DFT results

Sr2Pd6Ge (space group C2/m)
functional: revTPSS
D_calc: 8.77 g/cm3
density of states at the Fermi level: 0.27 per eV per atom